Computed values

rev-vdW-DF2 gives SiH(CH3)3(ads) on O-precovered Mo(110) with an O areal density of 10.7 × 10^14 cm⁻² (cell cross-section 1.12 nm^2) (remark: the layer has a lower arrangement that the search missed) a shortest H–Mo bond length between adsorbate and surface of 1.95 Å, a C–Si bond distance in the adsorbate of 1.86 Å and a Si–H bond distance in the adsorbate of 1.62 Å.